Computed values

formula & symmetry & system & method & result & experiment \\
\hline
trigonal zinc(II) oxide (ZnO) & No. 156 & -1.2% uniaxial strain along [11-20] & HSE06 hybrid DFT & optical reflectance for 589 nm light 11.86 %; n(589 nm) 2.050; extinction coefficient k at 589 nm 0.000; n(193 nm) 1.887; extinction coefficient k at 193 nm 0.332 & unstrained ZnO (zincite, P63mc): refractive index = 2.013 (at 589 nm) \\
monoclinic gadolinium pyrosilicate (Gd2Si2O7) & No. 12 & - & SevenNet-l3i5+D3(BJ) (machine-learned potential) & bulk modulus K 134 GPa & - \\
triclinic Mg4ZnS4Se & No. 1 & - & HSE06 hybrid DFT & theoretical lowest direct band-gap energy E_dir 4.035 eV & - \\
trigonal InPbIO6 & No. 149 & - & GW (G₀W₀@HSE06) & theoretical bandgap 4.2 eV & - \\
orthorhombic Au2Pd3NiIn2 & No. 38 & - & MACE-MPA-0 (machine-learned potential) & ΔEf -0.3 eV atom⁻¹ & - \\
tetragonal AgSe & No. 87 & +2.4% uniaxial strain along [001] & TASK & near-Fermi-level density of states (DOS, window half-width ≈ 0.2 eV) 0.328 states/eV per atom & - \\
TiPt2S2Se4 & P-3m1 & -1% biaxial strain in the (0001) plane & rev-vdW-DF2 & near-Fermi-level density of states (DOS, window half-width ≈ 0.2 eV) 0.330 states/eV per atom; E_strain 1.984 meV/atom; direction-averaged in-plane stress σip (positive for tension) -1.487 GPa & - \\
rhombohedral carbon oxysulfide (COS) & No. 160 & - & HSE06+D3 & mean atomic volume 23 Å3/atom & - \\